Computed values

| Crystal | Symmetry | Case | Functional | Result |
|---|---|---|---|---|
| ordered Hf$_{0.5}$Ti$_{0.5}$SSe | - | In substitutional on Hf (In$_{Hf}$) in a sheet, x_In = 25% | DFT (PBE) | density of states within about 0.4 eV of the Fermi level 0.167 states/eV per atom |
| hexagonal NiSe | P6$_{3}$/mmc | - | DFT (PBEsol) | density of states within about 0.4 eV of the Fermi level 0.653 states/eV per atom |
| CuCo$_{2}$ | P2/m | Pd substitutional on Cu (Pd$_{Cu}$), x_Pd = 25% | DFT (PBE) | density of states within about 0.4 eV of the Fermi level 1.127 states/eV per atom; spin polarisation near the Fermi level -69.75 %; net spin moment of the cell 13.59 μB; largest spin moment on one atom 1.688 μB |
| Nb$_{2}$TaCN$_{2}$ | P3m1 | neutral Ta vacancy (V$_{Ta}$), 24 atoms/cell | r2SCAN meta-GGA | density of states within about 0.4 eV of the Fermi level 0.310 states/eV per atom |